DFT results

| Formula | Symmetry | System | Theory | Result |
|---|---|---|---|---|
| BaCaSi | Pnma | (100) surface, 16.9 Å film | GGA-PBEsol | γ_surf 0.91 J m⁻² |
| graphite (C) | P63/mmc, No. 194 | Cl_C center (site 2 of 2), 6.25% Cl doping | vdW-DF2 | theoretical energy gap between occupied and unoccupied states 0.000 eV |
| NbNi2Si2 | I4/mmm, No. 139 | Nb_Ni^0 center, relative to the pure elements, supercell of 25 atoms | r2SCAN+rVV10 | formation energy E_f 2.65 eV |
| VMo | Pm-3m | - | PET-MAD-S 1.6 (machine-learned potential) | VRH shear modulus G 64.37 GPa; Hill Young's modulus E_H 171.5 GPa; stiffness matrix element C11 294.7 GPa; stiffness matrix element C12 107.7 GPa; stiffness matrix element C44 49.93 GPa; Voigt-Reuss-Hill Poisson ratio ν_VRH 0.332 |